Computed values

* Re4Fe7RhSi4 [No. 215]: r²SCAN lowest optical phonon frequency at Γ (imaginary shown as negative) 53.93 1/cm
* CrTa2CN2 [I4/mmm]: PBEsol lowest optical phonon frequency at Γ (imaginary shown as negative) 83.42 1/cm
* Ti2MnFeIr2Al2 [No. 115]: PET-OMat-S (machine-learned potential) lowest optical phonon frequency at Γ (imaginary shown as negative) 119.4 1/cm
* Sc2CdGa2 [No. 127]: PBEsol lowest optical phonon frequency at Γ (imaginary shown as negative) 53.75 1/cm
* CuZnHgBSe4 [No. 82]: PET-OMAD-S (machine-learned potential) lowest optical phonon frequency at Γ (imaginary shown as negative) 41.22 1/cm
* AlNbC2 [No. 123]: MACE-MPA-0 (machine-learned potential) lowest optical phonon frequency at Γ (imaginary shown as negative) -167.5 1/cm
* Ag6CdGe [P4/mmm]: HSE06 (remark: doubtful: the cells may differ in a second way, such as a distortion that only some of them made, so their differences needn't come from the stated change) lowest optical phonon frequency at Γ (imaginary shown as negative) 66.24 1/cm
* HgGaSbTe [No. 160]: PBEsol lowest optical phonon frequency at Γ (imaginary shown as negative) 26.87 1/cm
* Ta3Ni4 [No. 139]: MACE-MPA-0 (machine-learned potential) lowest optical phonon frequency at Γ (imaginary shown as negative) 71.70 1/cm
* Au4TeSe5 [No. 87]: MACE-MPA-0 (machine-learned potential) lowest optical phonon frequency at Γ (imaginary shown as negative) 26.25 1/cm
* C14H10 [P21], at 3 GPa: r2SCAN+D3(BJ) lowest optical phonon frequency at Γ (imaginary shown as negative) 40.19 1/cm
* FeCo2Ni9 [No. 123]: PBEsol lowest optical phonon frequency at Γ (imaginary shown as negative) 119.4 1/cm
* C17H10FN3O2 [P-1], at 3 GPa: rVV10 lowest optical phonon frequency at Γ (imaginary shown as negative) 40.73 1/cm
* Sr4Sb2Se [No. 139]: PBEsol lowest optical phonon frequency at Γ (imaginary shown as negative) -39.21 1/cm
* NbCr3C4 [No. 42]: PET-OMat-S (machine-learned potential) lowest optical phonon frequency at Γ (imaginary shown as negative) 284.8 1/cm
* Ti2PtAl3 [No. 65]: EAM (force field) (remark: doubtful: it relaxed to a cell whose proportions differ from the given one's by over 8%) lowest optical phonon frequency at Γ (imaginary shown as negative) 81.86 1/cm
* La6MoO12 [R-3]: r2SCAN+D3(BJ) lowest optical phonon frequency at Γ (imaginary shown as negative) 85.18 1/cm, one-third of the trace of the high-frequency dielectric tensor 4.595, n∞ (orientational average) 2.143, birefringence (ne − no) -0.071
* Ag6CdIn [No. 123]: PET-OMat-S (machine-learned potential) lowest optical phonon frequency at Γ (imaginary shown as negative) 66.78 1/cm
* Ni2CuGa [No. 123]: HSE06 lowest optical phonon frequency at Γ (imaginary shown as negative) 143.7 1/cm
* CaBeZn2S4 [No. 121]: PET-OMat-S (machine-learned potential) lowest optical phonon frequency at Γ (imaginary shown as negative) 95.00 1/cm
* Ti2Ni7 [No. 69]: EAM (force field) lowest optical phonon frequency at Γ (imaginary shown as negative) 74.17 1/cm
* In3GaNAs3 [No. 160]: MACE-MPA-0 (machine-learned potential) lowest optical phonon frequency at Γ (imaginary shown as negative) 32.83 1/cm
* ZnHg2SSe2 [Cmc21]: PET-MAD-S 1.6 (machine-learned potential) lowest optical phonon frequency at Γ (imaginary shown as negative) 23.61 1/cm
* Be2Ag4SiGeS8 [No. 38]: PET-MAD-S 1.6 (machine-learned potential) lowest optical phonon frequency at Γ (imaginary shown as negative) 33.11 1/cm
* LiAgScAlS4 [No. 82]: PET-OMat-S (machine-learned potential) lowest optical phonon frequency at Γ (imaginary shown as negative) 57.18 1/cm
* GaAlAs2 [P3m1], on the lattice of GaAlP2: PBEsol lowest optical phonon frequency at Γ (imaginary shown as negative) 35.57 1/cm
* ZnRhSi2 [No. 59]: PET-OMat-S (machine-learned potential) lowest optical phonon frequency at Γ (imaginary shown as negative) 73.72 1/cm
* TiNi2Pd [No. 123]: SevenNet-0 (machine-learned potential) (remark: doubtful: it relaxed to a cell whose proportions differ from the given one's by over 8%) lowest optical phonon frequency at Γ (imaginary shown as negative) 115.7 1/cm
* TaIr7 [No. 225]: GFN1-xTB (tight binding) lowest optical phonon frequency at Γ (imaginary shown as negative) 87.17 1/cm
* Sc7BiO4Se8 [No. 107]: SevenNet-l3i5 (machine-learned potential) lowest optical phonon frequency at Γ (imaginary shown as negative) -35.31 1/cm
* KInSe2 [R-3m]: PBEsol lowest optical phonon frequency at Γ (imaginary shown as negative) 89.88 1/cm
* C4H11NO2Te [No. 31], under 6 GPa: rVV10 lowest optical phonon frequency at Γ (imaginary shown as negative) 60.44 1/cm